First-principles data

Cs2Li3I5 (space group C2/m), (010) surface, 7.0 Å film | DFT-HSE06 | mean distance to the nearest neighbour 2.917 Å | distance between the film's outermost nuclei 5.161 Å | shortest distance between two atoms 2.607 Å
(001)-oriented LaIrAl2 surface (space group No. 63), 11.0 Å film | DFT-r2SCAN | mean distance to the nearest neighbour 2.604 Å | distance between the film's outermost nuclei 9.770 Å | shortest distance between two atoms 2.458 Å
(100)-oriented VCr5 surface (space group No. 65), 12.0 Å film | DFT-r2SCAN | mean distance to the nearest neighbour 2.420 Å | distance between the film's outermost nuclei 10.07 Å | shortest distance between two atoms 2.389 Å
(11-20)-oriented Ag6Cu surface (space group No. 148), 7.5 Å film | DFT-r2SCAN | mean distance to the nearest neighbour 2.734 Å | distance between the film's outermost nuclei 6.672 Å | shortest distance between two atoms 2.705 Å
(101)-oriented Ni8Sb surface (space group No. 139), 12.9 Å film | DFT-PBEsol | mean distance to the nearest neighbour 2.395 Å | distance between the film's outermost nuclei 11.50 Å | shortest distance between two atoms 2.335 Å
SrAg2Bi2 (space group P4/nmm), (100) surface, 7.1 Å film | DFT-r2SCAN | mean distance to the nearest neighbour 2.971 Å | distance between the film's outermost nuclei 5.502 Å | shortest distance between two atoms 2.800 Å
(110)-oriented In2S3 surface (space group No. 44), 11.2 Å film | DFT-HSE06 | mean distance to the nearest neighbour 2.403 Å | distance between the film's outermost nuclei 10.14 Å | shortest distance between two atoms 2.349 Å
(11-20)-oriented MgLaPdAg surface (space group No. 160), 9.3 Å film | DFT-r2SCAN | mean distance to the nearest neighbour 2.783 Å | distance between the film's outermost nuclei 7.074 Å | shortest distance between two atoms 2.592 Å
(101)-oriented VIr2 surface (space group No. 141), 7.4 Å film | DFT-PBEsol | mean distance to the nearest neighbour 2.498 Å | distance between the film's outermost nuclei 6.489 Å | shortest distance between two atoms 2.417 Å
(100)-oriented MnFe3Co surface (space group No. 44), 6.0 Å film | DFT-PBEsol (remark: doubtful) | mean distance to the nearest neighbour 2.391 Å | distance between the film's outermost nuclei 5.023 Å | shortest distance between two atoms 2.352 Å
Cu7Zn2 (space group P-62m), (10-10) surface, 12.0 Å film | DFT-r2SCAN | mean distance to the nearest neighbour 2.452 Å | distance between the film's outermost nuclei 10.37 Å | shortest distance between two atoms 2.416 Å
FeNi5Ga2 (space group I4/mmm), (100) surface, 5.5 Å film | DFT-PBEsol | mean distance to the nearest neighbour 2.394 Å | distance between the film's outermost nuclei 4.270 Å | shortest distance between two atoms 2.355 Å